Computed values

We ran DFT (r2SCAN) on a neutral interstitial N atom in Au4 Ba3 Pd4 [I-42m] (relative to the pure elements, supercell of 33 atoms) (remark: doubtful: it includes the strain energy of another functional's geometry) and found that its defect formation energy is 1.36 eV.
When a neutral missing vanadium atom (site 3 of 3) in C6 Nb1 Ta2 V3 [P4mm] (relative to the pure elements, supercell of 48 atoms) is calculated with PET-MAD-S 1.6 (machine-learned potential), the defect formation energy is 4.01 eV.
When a neutral Pd vacancy in Y3PtPd2In3 [P31m] (27-atom cell, from the pure elements) is calculated with DFT (r2SCAN), the defect formation energy is 2.26 eV.
When a neutral Zn vacancy in Pd8Zn2P [P4/mmm] (44-atom cell, from the pure elements) is calculated with GAM (remark: doubtful: it includes the strain energy of another functional's geometry), the defect formation energy is 2.60 eV.
We ran r2SCAN+rVV10 on a neutral missing N atom (next to 6 Y) in Ga1 N5 Sc2 Y2 [R-3m] (relative to the pure elements, supercell of 30 atoms) and found that its defect formation energy is 4.39 eV.
We ran PET-OMat-S (machine-learned potential) on a neutral missing Co atom in Co4 Fe3 Pt1 [I4/mmm] (relative to the pure elements, supercell of 32 atoms) and found that its defect formation energy is 1.26 eV.
When a neutral W-on-Nb antisite in NbWS4 [P1] (36-atom cell, from the pure elements) is calculated with rVV10, the defect formation energy is 0.77 eV.
When neutral antisite Ag on the Pt sublattice in Ag3 La1 Pt2 [P6/mmm] (relative to the pure elements, supercell of 36 atoms) is calculated with r2SCAN+D3(BJ)+SOC (remark: doubtful: it includes the strain energy of another functional's geometry), the defect formation energy is 0.46 eV.
When a neutral missing Co atom (next to 6 Co, 2 Ru and 4 Ta) in Co3 Ru3 Ta2 [P4mm] (relative to the pure elements, supercell of 32 atoms) is calculated with MACE-MPA-0 (machine-learned potential), the defect formation energy is 1.96 eV.
When a neutral interstitial H atom in La5 Pb3 S1 [P6_3/mcm] (relative to the pure elements, supercell of 36 atoms) is calculated with hybrid DFT (HSE06) (remark: doubtful: it includes the strain energy of another functional's geometry), the defect formation energy is -0.36 eV.
When a neutral interstitial Kr atom in As3 Au5 Ba2 [P-4m2] (relative to the pure elements, supercell of 30 atoms) is calculated with hybrid DFT (HSE06) (remark: doubtful: it includes the strain energy of another functional's geometry), the defect formation energy is 3.28 eV.
When a neutral O interstitial in In3N2P [Cc] (36-atom cell, from the pure elements) is calculated with DFT (LDA) (remark: doubtful: it includes the strain energy of another functional's geometry), the defect formation energy is -1.49 eV.
We ran BEEF-vdW on a neutral missing Ce atom (14-fold site) in B6 Ce5 Fe2 [R-3m] (relative to the pure elements, supercell of 52 atoms) (remark: doubtful: it includes the strain energy of another functional's geometry) and found that its defect formation energy is 2.32 eV.
When a neutral Cu-on-Pd antisite in La5PdCu2 [Fmmm] (32-atom cell, from the pure elements) is calculated with DFT (r2SCAN), the defect formation energy is 1.45 eV.
We ran hybrid DFT (HSE06) on a neutral missing In atom (6-fold site) in In3 La2 Zn2 [P2_1/m] (relative to the pure elements, supercell of 28 atoms) (remark: doubtful: it includes the strain energy of another functional's geometry) and found that its defect formation energy is 2.03 eV.
When a neutral Ag-on-K antisite in CsKAgSb [P21/m] (32-atom cell, from the pure elements) is calculated with DFT-PBEsol, the defect formation energy is 1.39 eV.
When a neutral Al-on-P antisite (next to 1 Al and 3 In) in In2Al5P3Sb4 [Cm] (42-atom cell, from the pure elements) is calculated with DFT (LDA) (remark: doubtful: it includes the strain energy of another functional's geometry), the defect formation energy is 2.34 eV.
We ran MACE-MPA-0 (machine-learned potential) on neutral antisite Ag on the Sb sublattice (site 2 of 2) in AgSbTe2 (silver antimony telluride) [P-3m1] (relative to the pure elements, supercell of 36 atoms) and found that its defect formation energy is -0.26 eV.
We ran hybrid DFT (HSE06) on a neutral missing Ta atom (site 1 of 3) in C6 Mo1 Si2 Ta3 [P3m1] (relative to the pure elements, supercell of 48 atoms) (remark: doubtful: it includes the strain energy of another functional's geometry) and found that its defect formation energy is 4.74 eV.
We ran DFT (LDA) on a neutral missing F atom in F6 Ge1 Hg1 [R-3] (relative to the pure elements, supercell of 32 atoms) (remark: doubtful: it includes the strain energy of another functional's geometry) and found that its defect formation energy is 3.96 eV.
When a neutral missing Ge atom (site 6 of 6) in Ge6 S1 Sn1 Te6 [Cm] (relative to the pure elements, supercell of 42 atoms) is calculated with DFT-PBEsol, the defect formation energy is 0.49 eV.
We ran SG4 on neutral antisite Al on the Mg sublattice (next to 1 Al, 1 Cu and 10 Mg) in Al1 Cu1 Mg14 [P-6m2] (relative to the pure elements, supercell of 48 atoms) (remark: doubtful: it includes the strain energy of another functional's geometry) and found that its defect formation energy is 0.12 eV.
We ran DFT (LDA) on a neutral Sn self-interstitial in Ge13 Sn1 [P1] (in the tin-rich limit, using a cell of 28 atoms) (remark: doubtful: it includes the strain energy of another functional's geometry) and found that its defect formation energy is 3.17 eV.
We ran hybrid DFT (HSE06) on neutral antisite Zn on the Au sublattice (4-fold site) in Au3 Ba2 Sn1 Zn4 [C222] (relative to the pure elements, supercell of 30 atoms) (remark: doubtful: it includes the strain energy of another functional's geometry) and found that its defect formation energy is 0.51 eV.
We ran r2SCAN+rVV10 on a neutral missing Na atom (site 3 of 4) in Co1 Na4 O4 [P-1] (relative to the pure elements, supercell of 36 atoms) (remark: not the ground state; doubtful: it includes the strain energy of another functional's geometry) and found that its defect formation energy is 3.35 eV.
When neutral antisite Si on the Ge sublattice (site 5 of 12) in ordered Ge0.75Si0.25 [Cm] (in the silicon-rich limit, using a cell of 64 atoms) is calculated with DFT-PBEsol, the defect formation energy is 0.04 eV.
When neutral antisite Ti on the Rh sublattice in Ge1 Rh4 Ti1 Zn2 [P4/mmm] (relative to the pure elements, supercell of 32 atoms) is calculated with N12 (remark: doubtful: it includes the strain energy of another functional's geometry), the defect formation energy is 1.48 eV.
We ran MACE-MPA-0 (machine-learned potential) on a neutral missing Zn atom (10-fold site) in Pd1 Sc2 Zn5 [P2_1/m] (relative to the pure elements, supercell of 32 atoms) and found that its defect formation energy is 0.24 eV.
When a neutral missing Sn atom in C1 Sn1 Y2 [R-3m] (relative to the pure elements, supercell of 28 atoms) is calculated with DFT-PBEsol, the defect formation energy is 1.81 eV.
We ran hybrid DFT (HSE06) on a neutral missing Se atom (site 2 of 4) in ZnSe (zinc selenide) [R3m] (in the selenium-rich limit, using a cell of 32 atoms) (remark: doubtful: it includes the strain energy of another functional's geometry) and found that its defect formation energy is 3.81 eV.
We ran DFT-PBEsol on a neutral Te-on-Se antisite in Y2TeSe [R3m] (28-atom cell, from the pure elements) and found that its defect formation energy is 1.27 eV.
We ran PET-OMat-S+D3(BJ) (machine-learned potential) on a neutral Zn vacancy (site 3 of 4) in Zn4SeTe3 [P3m1] (32-atom cell, from the pure elements) and found that its defect formation energy is 1.83 eV.